First-principles data

- the aqueous equilibrium [Ru(H2O)6]²⁺ + Br⁻ ⇌ [RuBr(H2O)5]⁺ + H2O: r²SCAN-D4/SMD//B3LYP-D4 with 12 explicit outer waters (remark: the same calculation in ωB97M-V/SMD missed its lab check; the method's mean absolute error on like measurements is 2.9 log units; a structure keeps a stray imaginary mode) log10 of the binding constant at 25 °C 1.5
- complexation of [Mn(H$_{2}$O)$_{6}$]²⁺ by C$_{10}$H$_{12}$N$_{2}$O$_{8}$⁴⁻ in aqueous solution, forming [Mn(C$_{10}$H$_{12}$N$_{2}$O$_{8}$)(H$_{2}$O)]²⁻ and releasing 5 H$_{2}$O, ligand, in any protonation state: ethylenediaminetetraacetate: ωB97M-V/SMD//B3LYP-D4 with no outer waters (remark: this method missed its lab check; the method's mean absolute error on like measurements is 9.3 log units) log10 of the binding constant at 25 °C 40.9, standard Gibbs energy of reaction at 25 °C -233.7 kJ/mol
- binding of C$_{2}$O$_{4}$²⁻ to [Ir(H$_{2}$O)$_{6}$]³⁺ in water to give [Ir(C$_{2}$O$_{4}$)(H$_{2}$O)$_{4}$]⁺ and 2 H$_{2}$O, ligand, in any protonation state: oxalate: DLPNO-CCSD(T)/CBS//B3LYP-D4 plus ωB97M-V/SMD solvation with no outer waters (remark: the same calculation in ωB97M-V/SMD missed its lab check; the method's mean absolute error on like measurements is 9.5 log units) log10 of the binding constant at 25 °C 31.2
- binding of C$_{2}$H$_{8}$N$_{2}$ to [Rh(H$_{2}$O)$_{6}$]³⁺ in water to give [Rh(C$_{2}$H$_{8}$N$_{2}$)(H$_{2}$O)$_{4}$]³⁺ and 2 H$_{2}$O, ligand, in any protonation state: ethylenediamine: ωB97M-V/C-PCM//B3LYP-D4 with no outer waters (remark: the same calculation in ωB97M-V/SMD missed its lab check) log10 of the binding constant at 25 °C 38.5
- stepwise complex formation reaction [RuBr(H$_{2}$O)$_{5}$]²⁺ + Br⁻ ⇌ [RuBr$_{2}$(H$_{2}$O)$_{4}$]⁺ + H$_{2}$O in aqueous medium: PBE0-D3(BJ)/SMD//B3LYP-D4 with 12 explicit outer waters (remark: the same calculation in ωB97M-V/SMD missed its lab check; the method's mean absolute error on like measurements is 3.3 log units) log10 of the binding constant at 25 °C 1.1
- aqueous complexation reaction [Rh(H$_{2}$O)$_{6}$]³⁺ + C$_{5}$H$_{7}$O$_{2}$⁻ = [Rh(C$_{5}$H$_{7}$O$_{2}$)(H$_{2}$O)$_{4}$]²⁺ + 2 H$_{2}$O, ligand, in any protonation state: acetylacetonate: ωB97M-V/C-PCM//B3LYP-D4 with no outer waters (remark: the same calculation in ωB97M-V/SMD missed its lab check) log10 of the binding constant at 25 °C 40.7
- complexation equilibrium Au(C$_{3}$H$_{4}$N$_{2}$)(H$_{2}$O)⁺ + C$_{3}$H$_{4}$N$_{2}$ = Au(C$_{3}$H$_{4}$N$_{2}$)$_{2}$⁺ + H$_{2}$O in aqueous medium, ligand, in any protonation state: pyrazole: ωB97M-V/SMD//B3LYP-D4 with no outer waters (remark: this method missed its lab check; the method's mean absolute error on like measurements is 9.3 log units) log10 of the binding constant at 25 °C 8.6, standard Gibbs energy of reaction at 25 °C -49.3 kJ/mol
- the aqueous equilibrium [Ga(H2O)6]³⁺ + C6H15NO3 ⇌ [Ga(C6H15NO3)(H2O)5]³⁺ + H2O, ligand, in any protonation state: triethanolamine: LC-ωPBE-D3(BJ)/SMD//B3LYP-D4 with no outer waters (remark: the same calculation in ωB97M-V/SMD missed its lab check; the method's mean absolute error on like measurements is 10.4 log units) log10 of the binding constant at 25 °C 13.7
- [Pb(C$_{3}$H$_{4}$N$_{2}$)(H$_{2}$O)$_{3}$]²⁺(aq) + C$_{3}$H$_{4}$N$_{2}$(aq) ⇌ [Pb(C$_{3}$H$_{4}$N$_{2}$)$_{2}$(H$_{2}$O)$_{2}$]²⁺(aq) + H$_{2}$O, ligand, in any protonation state: imidazole: r²SCAN-D4/SMD//B3LYP-D4 with 12 explicit outer waters (remark: the same calculation in ωB97M-V/SMD missed its lab check; the method's mean absolute error on like measurements is 2.9 log units) log10 of the binding constant at 25 °C -0.1
- formation of [Cr(C$_{2}$H$_{3}$O$_{2}$)$_{2}$(H$_{2}$O)$_{4}$]⁺ from [Cr(C$_{2}$H$_{3}$O$_{2}$)(H$_{2}$O)$_{5}$]²⁺ and C$_{2}$H$_{3}$O$_{2}$⁻ with release of H$_{2}$O in aqueous solution, ligand, in any protonation state: acetate: r²SCAN-D4/SMD//B3LYP-D4 with 12 explicit outer waters (remark: the same calculation in ωB97M-V/SMD missed its lab check; the method's mean absolute error on like measurements is 2.9 log units) log10 of the binding constant at 25 °C 3.4
- aqueous complexation reaction Cd(CH$_{2}$N$_{5}$)(H$_{2}$O)$_{5}$⁺ + CH$_{2}$N$_{5}$⁻ = Cd(CH$_{2}$N$_{5}$)$_{2}$(H$_{2}$O)$_{4}$⁰ + H$_{2}$O, ligand, in any protonation state: 5-aminotetrazolate: PBE0-D3(BJ)/SMD//B3LYP-D4 with no outer waters (remark: the same calculation in ωB97M-V/SMD missed its lab check; the method's mean absolute error on like measurements is 10.0 log units) log10 of the binding constant at 25 °C 5.2
- [Ir(H$_{2}$O)$_{6}$]³⁺ + C$_{6}$H$_{4}$N$_{3}$⁻ ⇌ [Ir(C$_{6}$H$_{5}$N$_{3}$)(OH)(H$_{2}$O)$_{4}$]²⁺ + H$_{2}$O in water, ligand, in any protonation state: benzotriazole: r²SCAN-D4/SMD//B3LYP-D4 with 12 explicit outer waters (remark: the same calculation in ωB97M-V/SMD missed its lab check; the method's mean absolute error on like measurements is 2.9 log units) log10 of the binding constant at 25 °C 16.0
- [CeF2(H2O)6]⁺(aq) + F⁻(aq) ⇌ [CeF3(H2O)4](aq) + 2 H2O: ωB97M-V/SMD//B3LYP-D4 with 12 explicit outer waters (remark: this method missed its lab check; the method's mean absolute error on like measurements is 2.5 log units) log10 of the binding constant at 25 °C -2.2, standard Gibbs energy of reaction at 25 °C 12.5 kJ/mol
- aqueous complexation reaction Pt(C$_{2}$H$_{3}$O$_{2}$)(H$_{2}$O)$_{3}$⁺ + C$_{2}$H$_{3}$O$_{2}$⁻ = Pt(C$_{2}$H$_{3}$O$_{2}$)$_{2}$(H$_{2}$O)$_{2}$⁰ + H$_{2}$O, ligand, in any protonation state: acetate: DLPNO-CCSD(T)/CBS//B3LYP-D4 plus ωB97M-V/SMD solvation with no outer waters (remark: the same calculation in ωB97M-V/SMD missed its lab check; the method's mean absolute error on like measurements is 9.5 log units) log10 of the binding constant at 25 °C 12.4
- [V(H$_{2}$O)$_{6}$]³⁺ + NO$_{3}$⁻ ⇌ [V(NO$_{3}$)(H$_{2}$O)$_{5}$]²⁺ + H$_{2}$O in water, ligand, in any protonation state: nitrate: LC-ωPBE-D3(BJ)/SMD//B3LYP-D4 with no outer waters (remark: the same calculation in ωB97M-V/SMD missed its lab check; the method's mean absolute error on like measurements is 10.4 log units) log10 of the binding constant at 25 °C 3.3
- [In(C$_{6}$H$_{5}$N$_{3}$)(H$_{2}$O)$_{5}$]³⁺(aq) + C$_{6}$H$_{5}$N$_{3}$(aq) ⇌ [In(C$_{6}$H$_{5}$N$_{3}$)$_{2}$(H$_{2}$O)$_{4}$]³⁺(aq) + H$_{2}$O, ligand, in any protonation state: benzotriazole: LC-ωPBE-D3(BJ)/SMD//B3LYP-D4 with no outer waters (remark: the same calculation in ωB97M-V/SMD missed its lab check; the method's mean absolute error on like measurements is 10.4 log units) log10 of the binding constant at 25 °C 2.5
- [Rh(H$_{2}$O)$_{6}$]³⁺(aq) + NH$_{3}$(aq) ⇌ [Rh(NH$_{3}$)(H$_{2}$O)$_{5}$]³⁺(aq) + H$_{2}$O: ωB97M-V/SMD//B3LYP-D4 with 12 explicit outer waters plus a DLPNO-CCSD(T) correction found without them (remark: the same calculation in ωB97M-V/SMD missed its lab check; the method's mean absolute error on like measurements is 2.3 log units) log10 of the binding constant at 25 °C 13.2
- Ru(C$_{2}$H$_{4}$NO$_{2}$)$_{2}$(H$_{2}$O)$_{2}$+ + C$_{2}$H$_{4}$NO$_{2}$- = Ru(C$_{2}$H$_{4}$NO$_{2}$)$_{3}$ + 2 H$_{2}$O (in aqueous solution), ligand, in any protonation state: glycinate: PBE0-D3(BJ)/SMD//B3LYP-D4 with no outer waters (remark: the same calculation in ωB97M-V/SMD missed its lab check; the method's mean absolute error on like measurements is 10.0 log units) log10 of the binding constant at 25 °C 20.3
- displacement of 2 H$_{2}$O from [Ge(H$_{2}$O)$_{4}$]²⁺(aq) by H$_{2}$PO$_{4}$⁻(aq) to form [Ge(H$_{2}$PO$_{4}$)(H$_{2}$O)$_{2}$]⁺(aq), ligand, in any protonation state: phosphate: PBE0-D3(BJ)/SMD//B3LYP-D4 with 12 explicit outer waters (remark: the same calculation in ωB97M-V/SMD missed its lab check; the method's mean absolute error on like measurements is 3.3 log units) log10 of the binding constant at 25 °C 5.1
- [Co(C$_{3}$H$_{4}$N$_{2}$)(H$_{2}$O)$_{5}$]³⁺(aq) + C$_{3}$H$_{4}$N$_{2}$(aq) ⇌ [Co(C$_{3}$H$_{4}$N$_{2}$)$_{2}$(H$_{2}$O)$_{4}$]³⁺(aq) + H$_{2}$O, ligand, in any protonation state: imidazole: LC-ωPBE-D3(BJ)/SMD//B3LYP-D4 with no outer waters (remark: the same calculation in ωB97M-V/SMD missed its lab check; the method's mean absolute error on like measurements is 10.4 log units; a species may have a lower form) log10 of the binding constant at 25 °C 12.5
- the aqueous equilibrium [Cu(C3H4N2)2(H2O)3]²⁺ + C3H4N2 ⇌ [Cu(C3H4N2)3(H2O)2]²⁺ + H2O, ligand, in any protonation state: imidazole: r²SCAN-D4/SMD//B3LYP-D4 with 12 explicit outer waters (remark: the same calculation in ωB97M-V/SMD missed its lab check; the method's mean absolute error on like measurements is 2.9 log units) log10 of the binding constant at 25 °C 3.6
- the aqueous equilibrium [Cd(C2H7NO)(H2O)4]²⁺ + C2H7NO ⇌ [Cd(C2H7NO)2(H2O)2]²⁺ + 2 H2O, ligand, in any protonation state: ethanolamine: LC-ωPBE-D3(BJ)/SMD//B3LYP-D4 with no outer waters (remark: the same calculation in ωB97M-V/SMD missed its lab check; the method's mean absolute error on like measurements is 10.4 log units) log10 of the binding constant at 25 °C 7.0
- [Rh(H$_{2}$O)$_{6}$]³⁺ + C$_{3}$H$_{3}$N$_{2}$⁻ ⇌ [Rh(C$_{3}$H$_{4}$N$_{2}$)(OH)(H$_{2}$O)$_{4}$]²⁺ + H$_{2}$O in water, ligand, in any protonation state: pyrazole: PBE0-D3(BJ)/SMD//B3LYP-D4 with 12 explicit outer waters (remark: the same calculation in ωB97M-V/SMD missed its lab check; the method's mean absolute error on like measurements is 3.3 log units) log10 of the binding constant at 25 °C 20.3
- the aqueous equilibrium [Cr(C2H3N3)(H2O)5]³⁺ + C2H3N3 ⇌ [Cr(C2H3N3)2(H2O)4]³⁺ + H2O, ligand, in any protonation state: 1,2,4-triazole: LC-ωPBE-D3(BJ)/SMD//B3LYP-D4 with no outer waters (remark: the same calculation in ωB97M-V/SMD missed its lab check; the method's mean absolute error on like measurements is 10.4 log units) log10 of the binding constant at 25 °C 4.7